We ran DFT-r2SCAN on Hf4MgZn (P4/mmm) and found that its density of states within about 0.4 eV of the Fermi level is 0.641 states/eV per atom and its highest zone-centre vibration of the computed cell is 246.2 cm⁻¹.

We ran GFN1-xTB (tight binding) on Al2As3Ga (P3m1) and found that its volume is 22 Å³/atom.

When As3Ga3InN (Pm) (under uniaxial strain of +3.6% in the [001] direction) is calculated with DFT-r2SCAN, the lattice constant a is 6.300 Å, the lattice constant b is 3.853 Å, the lattice constant c is 6.949 Å, the density is 5.540 g/cm³, the mean distance to the nearest neighbour is 2.242 Å and the shortest distance from N to its first shell of neighbours is 1.973 Å.

We ran DFT-PBEsol on CdO2Sr (P3_121) and found that its energy of formation is -1.9 eV/atom.

When RbNaAuSb (Ama2) is calculated with PET-OMAD-S (machine-learned potential), the volume is 31 Å³/atom.

When CdMgS5Zn3 (R3m) (under uniaxial strain of +2% in the [1-100] direction) is calculated with DFT-PBEsol, the volume is 21 Å³/atom.

When Pt2Mo-type Ni2V (-2.4% (001) biaxial strain) is calculated with HSE12, the lowest optical phonon at the zone centre (negative if imaginary) is 198.7 cm⁻¹.

We ran DFT-PBEsol on AgPt2Zn (P4/mmm) and found that its resistivity times mean free path, ρλ (in the basal plane) is 8.423 10⁻¹⁶ Ω m², its resistivity times mean free path, ρλ (along c) is 11.11 10⁻¹⁶ Ω m², its Poisson's ratio (Hill average) is 0.358, its longitudinal speed of sound in a polycrystal is 4.196 km/s, its transverse speed of sound in a polycrystal is 1.976 km/s and its elastic Debye temperature is 269.4 K.

When AsIn3S3 (Cm) (under uniaxial strain of +3% in the [001] direction) is calculated with MACE-MPA-0+D3(BJ) (machine-learned potential), the lowest optical phonon at the zone centre (negative if imaginary) is 33.54 cm⁻¹.

When ScTi5 (P-62m) is calculated with DFT-HSE06, the density of states within about 0.2 eV of the Fermi level is 0.543 states/eV per atom, the shear modulus (Hill average) is 63.63 GPa, the Young's modulus (Hill average) is 160.0 GPa, the elastic constant C11 is 195.4 GPa, the elastic constant C12 is 71.75 GPa and the elastic constant C13 is 69.27 GPa.

When IrTi2 (I4/mcm) is calculated with DFT-HSE06 (remark: without LO-TO splitting), the top optical phonon is 274 cm-1.

We ran DFT-r2SCAN on Cs2Al2As2S (C2/m) (remark: doubtful: two programs disagree under PBEsol) and found that its mean electron mass is 0.37 m_e.

When CsNa2P (R3m) is calculated with MS-B86bl, the energy of formation is -0.3 eV/atom.

We ran DFT-PBEsol on L12 InMg3 (remark: without LO-TO splitting) and found that its top optical phonon is 241 cm-1.

When HfRh2Zn (Pmmm) (lattice parameters set to TaRh2Zn values) is calculated with optB86b-vdW, the density of states within about 0.2 eV of the Fermi level is 0.305 states/eV per atom and the mean Fermi velocity is 5.993 10⁵ m/s.

We ran r²SCAN+D3(BJ) on Y2O2BrI (P4mm) (+2.25% shear strain between [110] and [001]) and found that its energy relative to the unstrained cell is 0.478 meV/atom and its shear stress is 0.311 GPa.